Si(100)-(2×1) passivated with one I per dimer atom (two per dimer), etch step (*Si)2(*SiI)SiI + HI(g) → (*Si)2SiI2 + *SiHI (HI breaking the Si-Si dimer bond), 1.18 nm² cell
functional: rev-vdW-DF2//r2SCAN+rVV10
remark: not checked against measurements; includes the strain of a crowded layer
adsorption energy before reaction (negative if bound): -0.21 eV
reaction energy (from the separated reactants to the product): 1.39 eV

α-cristobalite SiO₂(101) with single silanols (one OH per surface Si) at 4.9 per nm², reaction O-AlMe(OiPr)* + O → O-Al(OiPr)(CH2)* + OH (hydrogen abstraction by a radical; following O-H* + AlMe2(OiPr) → O-AlMe(OiPr)* + CH4; the grafted Al is bonded to one O and one OH of the surface), 1.63 nm² cell
functional: r2SCAN+rVV10
remark: not checked against measurements
adsorption energy before reaction (negative if bound): -0.13 eV
reaction energy (from the separated reactants to the separated products): -0.25 eV
reaction energy (from the separated reactants to the adsorbed products, before desorption): -0.49 eV
desorption energy of the gaseous product: 0.23 eV